[r2SCAN+rVV10] α-cristobalite SiO₂(101) slab terminated with F at an areal density of 4.9 nm⁻², etch step (*O)2SiF2 + CF4(g) → (*O)SiF3 + *OCF3 (CF4 breaking the Si-O back bond; once the site has reacted with 1 HF), 1.63 nm² surface cell: Si-F distance at the transition state (a bond that the reaction forms) = 1.69 Å, O-C distance at the transition state (a bond that the reaction forms) = 2.39 Å, scissile F–C bond length in the transition structure = 2.31 Å, scissile Si–O bond length in the transition structure = 1.75 Å